Computed values

Compound	Symmetry	Theory	Atomic volume [Å^3/atom]
Mn2Ti3Zr	P4/mmm	r2SCAN meta-GGA	15.4